DFT results

formula & space group & theory & result \\
\hline
TiScS$_{3}$ & No. 12 & r²SCAN & mean Bader charge (Sc) 1.83 e; mean Bader charge (Ti) 1.76 e; mean Bader charge (S) -1.20 e \\
Pt$_{6}$Ru$_{3}$La$_{14}$ & No. 156 & r²SCAN & mean Bader charge (La) 1.22 e; mean Bader charge (Ru) -1.74 e; mean Bader charge (Pt) -1.98 e \\
MnTl$_{2}$RbBr$_{6}$ & No. 1 & r2SCAN+U+rVV10 & mean Bader charge (Rb) 0.85 e; mean Bader charge (Tl) 0.68 e; mean Bader charge (Mn) 1.44 e; mean Bader charge (Br) -0.61 e \\
K2PbCeBr8 & P2/m & r2SCAN+rVV10 & mean Bader charge (K) 0.85 e; mean Bader charge (Pb) 1.24 e; mean Bader charge (Ce) 2.06 e; mean Bader charge (Br) -0.62 e \\